Al1 Cu1 Mg1 [Imma], at 5 GPa / hybrid DFT (HSE06) / computed band gap 0.00 eV
Ir2 Ru1 W1 [Cmcm] / hybrid DFT (HSE06) / computed band gap 0.00 eV
Bi1 Ge2 Sb1 Se6 [R3] / HSE12s (remark: doubtful: it includes the strain energy of another functional's geometry) / energy of mixing from GeBiSe3 and GeSbSe3 in the R-3 structure 0.136 meV/atom
AgAuIn2 [P4/mmm], at 10 GPa / hybrid DFT (HSE06) / volume 18.7 Å³ per atom
As2 Ba1 Be1 Sr1 [Cmc21] / PET-OMat-S (machine-learned potential) / volume 29.3 Å³ per atom
C6 Nb1 Si5 [P3m1] / PET-OMat-S (machine-learned potential) / volume 11.1 Å³ per atom
Hf3C2N [P-3m1] / DFT (r2SCAN) / volume 12.2 Å³ per atom
Ir3 V1 [P63/mmc] / r2SCAN+rVV10 (remark: doubtful) / density of states within about 0.2 eV of the Fermi level 0.353 states/eV per atom
B1 Ga1 In1 P3 [P3m1], -1% uniaxial strain along [0001] / GW (G0W0@PBEsol) / computed smallest direct gap 0.694 eV
Sn2 Ti1 Zr5 [I4/mmm] / DFT (PBEsol) / lowest optical phonon at the zone centre (negative if imaginary) 32.88 cm⁻¹
Cd3 Hg1 S4 Sn4 [Cm], +1% uniaxial strain along [001] / hybrid DFT (HSE06) / density of states within about 0.4 eV of the Fermi level 0.154 states/eV per atom / energy relative to the unstrained cell 0.224 meV/atom / uniaxial stress, positive in tension 0.270 GPa
Al1 Nb1 O4 [P2/c], +1% biaxial strain in the (100) plane / DFT (PBEsol) / energy relative to the unstrained cell 1.767 meV/atom / mean in-plane stress, positive in tension 2.838 GPa